- BaPt2Au4 [I4/mmm]: DFT-r2SCAN resistivity × MFP, worst axis 34.8 ×10⁻¹⁶ Ω m²
- As4 Ni4 Ti2 Zr1 [#6]: DFT-r2SCAN resistivity × MFP, worst axis 142 ×10⁻¹⁶ Ω m²
- C2 Ho1 Mo1 [#62]: DFT-r2SCAN resistivity × MFP, worst axis 26.6 ×10⁻¹⁶ Ω m²
- Ta5Al3C [P63/mcm]: DFT-r2SCAN resistivity × MFP, worst axis 36.0 ×10⁻¹⁶ Ω m²
- Ge1 Pt2 Sr2 [#43]: DFT-r2SCAN resistivity × MFP, worst axis 81.3 ×10⁻¹⁶ Ω m²
- Co2 Ni4 Pd1 Se12 [#12]: r2SCAN+rVV10 resistivity × MFP, worst axis 36.0 ×10⁻¹⁶ Ω m²
- Al6 Pd1 Sc2 [#164]: DFT-r2SCAN resistivity × MFP, worst axis 16.1 ×10⁻¹⁶ Ω m²
- Au2 Pd1 Sc8 [#12]: DFT-r2SCAN resistivity × MFP, worst axis 104 ×10⁻¹⁶ Ω m²
- HfZrTiNi4As4 [Pm]: DFT-r2SCAN resistivity × MFP, worst axis 122 ×10⁻¹⁶ Ω m²
- Bi2 P1 Se1 Y4 [#10]: r2SCAN+rVV10 resistivity × MFP, worst axis 30.6 ×10⁻¹⁶ Ω m²
- Au4 Ca1 Y1 [#38]: DFT-r2SCAN resistivity × MFP, worst axis 22.0 ×10⁻¹⁶ Ω m²
- Fe3IrPd12 [P4/mmm]: DFT-r2SCAN resistivity × MFP, worst axis 15.5 ×10⁻¹⁶ Ω m², transport spin polarization Pt 52 %